Calculated properties

| Formula | Space group | Functional | Remark | Result |
|---|---|---|---|---|
| Rh2CdIn | Fm-3m | DFT-r2SCAN | - | mean Bader basin volume (Rh) 17.7 Å³; mean Bader basin volume (Cd) 14.7 Å³; mean Bader basin volume (In) 15.0 Å³ |
| CuMg2 | I4/mcm | DFT-r2SCAN | - | absorption of a small sphere in water (400 to 700 nm) 12 μm²/μm³; absorption of a small sphere in water (700 to 1350 nm) 1.5 μm²/μm³ |
| La3VO8H3 | P21/m | r2SCAN+U | - | bulk over shear modulus 2.29; longitudinal sound speed 5.34 km/s; transverse sound speed 2.80 km/s; mean sound speed 3.14 km/s; Debye temperature 402 K; minimum lattice thermal conductivity 1.1 W/(m K) |
| CuLa2TlSe4 | Cmcm | r2SCAN+rVV10 | - | field gradient Vzz (Tl) 5.88 ×10²¹ V/m²; field gradient's asymmetry (Tl) 0.25; field gradient Vzz (La) 0.93 ×10²¹ V/m²; field gradient's asymmetry (La) 0.26; quadrupole coupling size (La) 4.62 MHz; highest NQR line (La) 0.982 MHz |
| Pt6Ba2SiB | R-3m | DFT-r2SCAN | - | mean Bader basin volume (Ba) 22.7 Å³; mean Bader basin volume (Pt) 21.2 Å³; mean Bader basin volume (Si) 11.7 Å³; mean Bader basin volume (B) 7.0 Å³ |
| Y6GeAs2Te3 | C2/m | r2SCAN+rVV10 | - | reflectance (450 nm) 31 %; reflectance (550 nm) 31 %; reflectance (633 nm) 30 %; reflectance (650 nm) 30 % |
| AuSr2Ge2 | C2/m | DFT-r2SCAN | - | mean Bader charge (Sr) 1.39 e; mean Bader charge (Au) -1.06 e; mean Bader charge (Ge) -0.86 e |
| NbZrGe | Pnma | DFT-r2SCAN | - | permittivity at 633 nm (ε1) 3.2; permittivity at 633 nm (ε2) 21 |
| Rh3La2Si5 | Ibam | DFT-r2SCAN | - | reflectance (450 nm) 43 %; reflectance (550 nm) 41 %; reflectance (633 nm) 43 %; reflectance (650 nm) 44 % |
| C11H8Cl3HgN3O | P-1 | r2SCAN+rVV10 | - | nearest neighbours (Hg–Cl) 2.42 Å |
| BaSr2RuO6 | P21/c | DFT-r2SCAN | - | mean Bader charge (Ba) 1.55 e; mean Bader charge (Sr) 1.62 e; mean Bader charge (Ru) 2.27 e; mean Bader charge (O) -1.18 e |
| NiMnP2O7 | C2 | r2SCAN+U | - | electrons per atom (filled shells, Ni 3d) 8.2; band centre from the valence band top (filled shells, Ni 3d) -3.11 eV; electrons per atom (filled shells, Mn 3d) 5.2; band centre from the valence band top (filled shells, Mn 3d) -2.13 eV; electrons per atom (filled shells, P 3p) 1.1; band centre from the valence band top (filled shells, P 3p) -6.64 eV |
| LiICl6 | C2/m | DFT-HSE06 | - | calculated band gap 2.75 eV |
| CsMn4O8 | C2/m | r2SCAN+U | - | shear modulus 27.2 GPa; Young's modulus 69.8 GPa; Poisson ratio 0.28; density 3.79 g/cm³; hydrostatic bulk modulus 40.3 GPa; universal anisotropy index 16 |
| FeOF | P21/c | r2SCAN+U shifted to the HSE06 gap | - | refractive index at 589 nm (at 11° from a) 1.98; refractive index at 589 nm (along b) 2.05; refractive index at 589 nm (at 13° from c) 2.15 |
| Pd4CaAs2 | Cmmm | DFT-r2SCAN | - | permittivity at 633 nm (ε1) -2.5; permittivity at 633 nm (ε2) 14 |
| FeTi2Sb | P21/m | DFT-r2SCAN | - | mean Bader charge (Ti) 1.04 e; mean Bader charge (Fe) -0.76 e; mean Bader charge (Sb) -1.32 e |
| Al2Na2Se3S | C2 | DFT-HSE06 | - | calculated least direct gap 3.91 eV; calculated band gap with spin-orbit coupling 3.87 eV |
| RhCoAs2 | P21/m | DFT-r2SCAN | - | log moment slope with log volume 2.29; hydrostatic bulk modulus 162 GPa |
| Zn2Au | I4/mmm | DFT-r2SCAN | - | formation energy -0.17 eV per atom |
| ZnAuAc | P63/mmc | DFT-r2SCAN | - | interband ε2 (0.5 eV) 57; interband ε2 (0.75 eV) 49; interband ε2 (1 eV) 44; interband ε2 (1.25 eV) 37; interband ε2 (1.5 eV) 26; interband ε2 (2 eV) 9.6 |
| ZnCu2SiSe3S | Cm | DFT-r2SCAN | - | mean Bader basin volume (Cu) 14.6 Å³; mean Bader basin volume (Zn) 14.3 Å³; mean Bader basin volume (Si) 8.5 Å³; mean Bader basin volume (Se) 28.4 Å³; mean Bader basin volume (S) 24.9 Å³ |
| GaZn3Pd4Sr2 | P-4m2 | DFT-r2SCAN | - | interband ε2 (3 eV) 6.7; interband ε2 (5 eV) 3.8 |
| Pd3Mg2Ba | P6/mmm | DFT-r2SCAN | - | permittivity at 633 nm (ε1) -6.9; permittivity at 633 nm (ε2) 15 |
| RhPdSn6 | C2/m | DFT-r2SCAN | - | states at Fermi level with spin-orbit coupling 0.28 per eV per atom |
| Co5WTi4 | P4/mmm | DFT-r2SCAN | - | shear modulus 93.2 GPa; Young's modulus 238 GPa; Poisson ratio 0.28; density 8.32 g/cm³; hydrostatic bulk modulus 178 GPa; universal anisotropy index 0.05 |
| Ag5Sb | C2/m | DFT-r2SCAN | - | field gradient Vzz (Sb) -3.77 ×10²¹ V/m²; field gradient's asymmetry (Sb) 0.06; quadrupole coupling size (Sb) 49.5 MHz; highest NQR line (Sb) 14.9 MHz |
| Ga2O3 (gallium oxide) | R-3 | r2SCAN+SOC | - | valence spin splitting 0.00 meV; valence spin splitting coefficient α 0.00 eV Å; conduction spin splitting 0.00 meV; conduction spin splitting coefficient α 0.00 eV Å |
| CrCoMg14O16 | Pmmm | r2SCAN+U | - | spin polarisation of current 59 % |
| Au2AgPtSr8 | P2/m | DFT-r2SCAN | - | formation energy -0.51 eV per atom |
| Ce3Si2S8Br | C2/c | DFT-r2SCAN | - | field gradient Vzz (Si) -0.89 ×10²¹ V/m²; field gradient's asymmetry (Si) 0.20; field gradient Vzz (Br) -12.9 ×10²¹ V/m²; field gradient's asymmetry (Br) 0.28; quadrupole coupling size (Br) 96.6 MHz; highest NQR line (Br) 48.9 MHz |
| AlZn2Zr | P4/mmm | DFT-r2SCAN | metallic, and in good metals electrons carry most of the heat | bulk over shear modulus 1.42; longitudinal sound speed 5.83 km/s; transverse sound speed 3.52 km/s; mean sound speed 3.89 km/s; Debye temperature 455 K; minimum lattice thermal conductivity 1.1 W/(m K) |